First-principles data

Within harmonic transition-state theory on rev-vdW-DF2, cleavage of iodine from surface-bound CH3I, with CH3 and I both staying adsorbed, on Al3Ti(110) terminated by aluminum (remark: this method missed its lab check on barriers) is found to have a decadic logarithm of the forward rate coefficient in s⁻¹ at 200 °C of 7.1, a decadic logarithm of the forward rate coefficient in s⁻¹ at 300 °C of 8.0, a decadic logarithm of the forward rate coefficient in s⁻¹ at 400 °C of 8.7, a base-10 logarithm of the per-site reverse rate constant in s⁻¹ at 300 °C and unit coverages of -3.6 and a log10 γ at 300 °C, γ = reaction probability per gas-surface collision of -3.3.
Within RPBE, Th at the coincidence interface of Ir(111) with N-terminated WC-type TaN(0001) (one solute atom per 1.02 nm², matched at 16:13 surface cells, rotated by 13.9°, TaN strained by 2.7% and 2.7%) (remark: the same calculation in r2SCAN missed its lab check; an idealized interface, with no sites tried inside the TaN; the fracture surfaces are metastable) is found to have a Rice-Wang embrittlement energy per solute atom, signed negative for embrittlers and positive for cohesion enhancers, solute ending up on the Ir fracture surface of -0.19 eV.
Within r²SCAN, an added O atom (bonded to 4 Ta at 2.02 to 2.05 Å; 3.3 Å into the electrode from the electrode's outer plane) at interstitial O (3.3 Å into the electrode from the electrode's outer plane) in a stack of a-Al2O3 between two TaN(001) contacts (4.8 extra O/nm²) (remark: one small model of the interface; the stack has a lower, rebuilt form; includes a wider rearrangement of the stack) is found to have a ground-state net Bader charge on the oxygen atom of -1.27 e.
Within rev-vdW-DF2//r2SCAN+rVV10, an inhibitor layer of methanethiol (bound by MeSH → CH3S* + ½ H2) on clean (0001) surface of ruthenium (in-plane cell area 1.57 nm²) (remark: r2SCAN+rVV10 missed its lab check on layers' densities and losses) is found to have an incremental reaction energy per molecule from 0 to 0.6 molecules per nm² of -2.38 eV, an incremental reaction energy per molecule from 0.6 to 1.3 molecules per nm² of -2.28 eV, an incremental reaction energy per molecule from 1.3 to 2.5 molecules per nm² of -2.17 eV, an incremental reaction energy per molecule from 2.5 to 3.2 molecules per nm² of -2.04 eV, an incremental reaction energy per molecule from 3.2 to 4.4 molecules per nm² of -1.98 eV and an incremental reaction energy per molecule from 4.4 to 5.1 molecules per nm² of -1.58 eV.
An In atom (bonded to 5 O and 1 H; to 6 O without the defect; 2.18 Å from the defect) at an O vacancy holding one H (charge +1; as H on metal; the missing O was bonded to 2 In and 1 Ga; nearest metals Ga at 1.8 Å, In at 2.2 Å, In at 3.0 Å, Ga at 3.7 Å and Ga at 3.7 Å) in amorphous InGaZnO4 was studied in r²SCAN (remark: such values missed their lab check, which had only other elements; a learned potential made the glass), where its ¹¹⁵In nuclear quadrupole coupling constant (C_Q) equals -317 MHz and its quadrupolar asymmetry equals 0.45.
Within scalar-relativistic ωB97M-V, a free pair of neutral silicon and germanium atoms (lowest potential curve found, separated-atom asymptote set to zero) (remark: not checked against measurements) is found to have a pair interaction energy at an interatomic distance of 0.2 Å of 8529.3 eV, a pair interaction energy at an interatomic distance of 0.25 Å of 5340.0 eV, a pair interaction energy at an interatomic distance of 0.3 Å of 3483.2 eV, a pair interaction energy at an interatomic distance of 0.35 Å of 2347.9 eV, a pair interaction energy at an interatomic distance of 0.4 Å of 1642.3 eV and a pair interaction energy at an interatomic distance of 0.45 Å of 1190.3 eV.
the gas-phase dissociative electron attachment e⁻ + AlH2(NHMe) → AlH2 + NHMe⁻ was studied in CCSD(T)//ωB97X-D3(BJ) (remark: not checked against measurements), where its Eth (thermochemical, 0 K) equals 3.94 eV.
A Zn atom (bonded to 4 O at 1.95 to 2.26 Å) in amorphous mixed oxide of indium, gallium and zinc in the atomic proportions 2:1:1 (defect-free, melt-quenched sample 3) was studied in HSE06 on r2SCAN geometries (remark: such values missed their lab check; a learned potential made the glass), where its electric quadrupole interaction constant C_Q(⁶⁷Zn) equals 23.0 MHz.